crystal	case	functional	remark	result
β-Si₃N₄	B-on-Si substitution paired with a N vacancy defect, charge +2, on the N site with 3 Si at 1.73 Å, atom: N with 1 B at 1.47 Å and 2 Si at 1.76 Å, 1.5 Å from the defect	r2SCAN	-	ground-state partial charge on nitrogen from Bader analysis -2.27 e; change in N Bader charge relative to the perfect crystal 0.04 e
(101)-oriented α-cristobalite SiO₂ with a single-silanol surface concentration of 4.9 × 10¹⁴ cm⁻²	N atom (in CH4Cl2HfN; bonded to H, C and Hf; accepting an H bond from O) of the adsorbed product of the step O-HfCl3* + MeNH2 → O-HfCl2(NHMe)* + HCl (earlier: HfCl4 binds at O-H and loses Cl as HCl), surface coverage 0.61 nm⁻²	r2SCAN on r2SCAN+rVV10 geometries	the product may have lower forms	Bader effective charge of nitrogen in the ground state -1.36 e; q_Bader(N) with the core hole (hole charge included) -1.23 e; screening electrons gained by the adsorbate with the core hole (Bader count, which overstates charge transfer) 0.17